We ran r2SCAN+rVV10 on a gain peak (mostly the O-H stretch of OH bonded to Hf and Si) in the infrared difference spectrum (after less before, reacting groups only, field normal to the surface, 20 cm-1 line width) of the step O-H* + HfCl4 → O-HfCl3* + HCl on dimerized Si(100)-(2×1) slab with one Si–OH and one Si–H bond per dimer (all Si–OH on the same side of the row) (1.2 nm² surface cell) (remark: not checked against measurements; this method's intensities are noisy on Si and Ge, and weak ones by twofold or more; the product may have lower forms) and found that its IR band strength gained per cell, quoted for a single line with the same peak height is 28 km/mol.
We ran scalar-relativistic Hartree-Fock on a neutral Xe atom interacting with a neutral Au atom in vacuum (head-on impact, CM-frame energies, lowest electronic state obtained) (remark: not checked against measurements) and found that its distance of closest approach at 1 eV is 2.557 Å, its distance of closest approach at 3 eV is 2.196 Å, its distance of closest approach at 10 eV is 1.872 Å, its distance of closest approach at 30 eV is 1.593 Å, its distance of closest approach at 100 eV is 1.297 Å and its distance of closest approach at 300 eV is 1.044 Å.
When HfCl<sub>4</sub>/r-SnO<sub>2</sub>(110) (clean) (0.78 intact molecules per nm²) is calculated with r2SCAN+rVV10 (remark: partly dissociated, with a bond stretched by over 18%; at best metastable, as a reacted form is lower in r2SCAN+rVV10), the distortion energy of the surface on adsorption is 1.96 eV, the adsorbate deformation energy is 4.00 eV, the E<sub>int</sub> between the deformed adsorbate and surface is -9.23 eV, the nonlocal correlation contribution to the adsorption energy (dispersion) is -0.65 eV, the ΔZPE_ads is 0.03 eV and the highest harmonic wavenumber of the adsorbate is 366 cm-1.
We ran PBEsol on HSE06 geometries on C on O's site next to N on O's site in monoclinic HfO2 in P21/c (charge 0, spin 1/2, on the O site with 4 Hf at a mean 2.20 Å and the O site with 3 Hf at a mean 2.08 Å, about C1 symmetry, nucleus: Hf with 5 O at 2.02 to 2.40 Å, 1 N at 2.09 Å and 1 C at 2.17 Å, 2.17 Å from the atom with the most spin) (remark: this charge is never the stable one; the isotropic part lacks core polarization) and found that its A<sub>iso</sub>(¹⁷⁷Hf) is -10.4 MHz and its axial part (A∥ − A<sub>iso</sub>)/2 of the ¹⁷⁷Hf hyperfine tensor is 0.38 MHz.
When polar orthorhombic (Pca2_1) Hf<sub>0.5</sub>Zr<sub>0.5</sub>O<sub>2</sub>, La on 6.25% of cation sites, Ge on 3.12% of cation sites, compensating O vacancies on 1.56% of O sites (zero external stress, single Zr<sub>15</sub>Hf<sub>14</sub>La<sub>2</sub>GeO<sub>63</sub> SQS cell, concerted ferroelectric switching by O migration across the cation layers via Pbcm) is calculated with r2SCAN+rVV10, the V‡ per cation site is 33.69 Å3 and the calculated E<sub>gap</sub> (at the transition state) is 4.06 eV.
When thermal ALD of Ir on Ir(111) using sequential exposures to Ir(acac)(CO)<sub>2</sub>, O<sub>2</sub> and H<sub>2</sub> (doses: 10 Pa for 2 s then 100 Pa for 10 s then 100 Pa for 10 s, with 5 s purges, acac: acetylacetonate) is calculated with a mean-field microkinetic model on optB88-vdW//rev-vdW-DF2 (worse than guessing on published processes) (remark: this model missed its lab check; the model has no sink for the precursor's carbon, so any that stays limits growth; no growth of Ir, with solid C favoured; that may be false, as this functional puts deposition too far uphill), the net Ir gain per ALD cycle at a substrate temperature of 100 °C is 0.00 atoms/nm².
When planar-constrained hexagonal h-Al<sub>0.67</sub>Sc<sub>0.33</sub>N with 16.7% of the cations replaced by B (epitaxially strained to the (0001) plane of the wurtzite phase at +2% biaxial strain, single Al<sub>24</sub>Sc<sub>16</sub>B<sub>8</sub>N<sub>48</sub> SQS) is calculated with HSE06 on r2SCAN+rVV10 geometries (remark: this method missed its lab check), the calculated E<sub>gap</sub> (counting any defect levels) is 2.85 eV.
We ran r2SCAN+rVV10 on the band of the Si-H stretch of SiH3 bonded to N (2 modes per cell) at the reacting site after the step N-H* + SiH3(NiPr2) → N-SiH3* + HNiPr2 on β-Si<sub>3</sub>N<sub>4</sub>(0001) with 6.0 NH<sub>2</sub>/nm² and 6.0 NH/nm² (1.5 nm² surface cell) (remark: such values missed their lab check in r2SCAN+rVV10; the product may have lower forms) and found that its lowest harmonic frequency in the band is 2178 cm-1, its maximum harmonic wavenumber among the band's modes is 2206 cm-1, its harmonic infrared absorption frequency for surface-normal polarisation is 2202 cm-1 and its harmonic wavenumber for an electric field parallel to the surface is 2185 cm-1.
When splitting of SiHCH<sub>3</sub>* into co-products CH<sub>3</sub>* and SiH* on the (0001) face of ruthenium is calculated with harmonic transition-state theory on r2SCAN+rVV10//rev-vdW-DF2 (remark: the same calculation in rev-vdW-DF2 missed its lab check on barriers; the barrier may be far too high, as the path may not begin at the reactant's lowest pose), the log10 of the reverse rate coefficient in s⁻¹ per surface site at 300 °C, for unit coverages of the reacting species is 6.1.
We ran r2SCAN+rVV10 on a polar o-phase (Pca21) Hf<sub>0.5</sub>Zr<sub>0.5</sub>O<sub>2</sub> (011) film with 6 layers of metal ions and vacuum on both sides (polar axis along c, alternating Hf and Zr planes, clean surfaces) (remark: not checked against measurements; it may have no barrier to the lower form; only metastable) and found that its ECN of cation layer 1 from the P+ surface is 5.1, its ECN of cation layer 2 from the P+ surface is 6.3, its ECN of cation layer 3 from the P+ surface is 6.6, its ECN of cation layer 4 from the P+ surface is 6.6, its ECN of cation layer 5 from the P+ surface is 6.3 and its ECN of cation layer 6 from the P+ surface is 5.2.
When the MnP-type PtSi(010)/7.5 O atoms per nm²/MnP-type PtSi(010) junction (bottom layer named first, in-plane close-packed directions parallel) is calculated with LAK + Landauer transport (remark: the same calculation in r2SCAN missed its lab check on sharp joins of pure metals; an idealized interface; a lower structure may exist), the AR is 4.33 fΩ m², the mean electron reflection probability is 64.8 % and the Landauer G/A is 0.1497 ×10¹⁵ S/m².
We ran ωB97M-V//PBE0-D3(BJ) in PySCF on the gas-phase reaction InMe2(SH) → InMe2 + SH (remark: not checked against measurements) and found that its bond dissociation enthalpy, ΔH_298 is 335.4 kJ mol⁻¹.
When CH<sub>2</sub>CN* → CHCN* + H* on Co(0001) is calculated with r2SCAN+rVV10//rev-vdW-DF2 (remark: the same calculation in rev-vdW-DF2 missed its lab check), the activation barrier relative to the adsorbed reactant is 0.94 eV.
We ran scalar-relativistic ωB97M-V on a neutral B atom interacting with a neutral Se atom in vacuum (pair energy minus the sum of the isolated-atom energies, lowest state found) (remark: not checked against measurements) and found that its V(r = 0.35 Å) is 1017.6 eV, its V(r = 0.4 Å) is 727.1 eV, its V(r = 0.45 Å) is 522.4 eV, its V(r = 0.5 Å) is 381.4 eV, its V(r = 0.6 Å) is 215.3 eV and its V(r = 0.7 Å) is 130.1 eV.
We ran r²SCAN on Te-substituted InP (F-43m, P-site dopant fraction 6.25%, dopant concentration 1.2×10²¹ cm⁻³) (periodically repeated neutral impurity, at the pure host's r2SCAN+rVV10 lattice constants, SOC not included) (remark: the same calculation in HSE06 missed its lab check; the sampled k-points may miss some valleys) and found that its Fermi energy measured from the top of the valence band is 2.104 eV, its absorption-edge blueshift is 1.122 eV, its electron Drude effective mass is 0.298 m0 and its unscreened Drude plasma energy is 2.38 eV.
When monoclinic P21/c Hf<sub>0.5</sub>Zr<sub>0.5</sub>O<sub>2</sub> with 12.5% cation-site Al doping and 3.12% of O sites vacant for charge compensation (epitaxial constraint: polar phase (001), biaxial strain -2%, orientation of lowest energy for this phase, 1 SQS, Hf<sub>14</sub>Zr<sub>14</sub>Al<sub>4</sub>O<sub>62</sub>) is calculated with GGA-PBEsol (remark: not checked against measurements), the ε<sub>r</sub>^S (static, mean) is 18.9, the out-of-plane static dielectric constant (constant strain, long axis parallel to the film normal, twofold axis perpendicular to it) is 15.9, the mean high-frequency relative permittivity is 4.98, the lowest principal clamped static permittivity ε^S is 15.8, the intermediate principal value of the clamped static dielectric tensor is 19.0 and the largest principal low-frequency dielectric constant, clamped (fixed strain) is 22.0.